Calculated properties

1. zinc-blende AlP, at the r²SCAN equilibrium geometry: r2SCAN with independent particles and G0W0's gap, at long wavelengths n 2.65, optical birefringence 0.000 [measured: refractive index = 3 (zincblende, 300 K)]
2. rutile SnO2 [P42/mnm]: r2SCAN+D3 (remark: of the electrons alone, at long wavelengths) n 2.02, optical birefringence 0.0861 [measured: refractive index = 2.09 (at 589 nm), size of the birefringence = 0.097 (cassiterite (rutile), at 589 nm)]
3. perovskite KZnF$_{3}$: PBE+D3 (remark: of the electrons alone, at long wavelengths) n 1.54, optical birefringence 0.000 [measured: refractive index = 1.53 (at 589 nm)]
4. tetragonal ZrO$_{2}$: revPBE+D3 (remark: of the electrons alone, at long wavelengths) n 2.34, optical birefringence 0.142 [measured: ZrO2 (baddeleyite, P21/c): size of the birefringence = 0.07 (single crystal, at 589 nm); ZrO2 (tetragonal, P42/nmc): refractive index = 2.05 (film, visible region, approximate)]
5. Co1 F3 Rb1 [Pm$\bar{3}$m], at the r²SCAN equilibrium geometry: PBEsol+U (remark: on the structure from r²SCAN, of the electrons alone, at long wavelengths) n 1.64, optical birefringence 0.000 [measured: refractive index = 1.511 (at 589 nm)]
6. tetragonal SrWO$_{4}$: BLYP (remark: of the electrons alone, at long wavelengths) n 1.83, optical birefringence 0.00587 [measured: refractive index = 1.8719 (at 589 nm, along c)]
7. InBr [Cmcm]: PBE0 (remark: of the electrons alone, at long wavelengths) n 2.45, optical birefringence 0.181
8. delafossite CuAlO2 [R-3m]: r2SCAN0 (remark: of the electrons alone, at long wavelengths) n 2.09, optical birefringence 0.268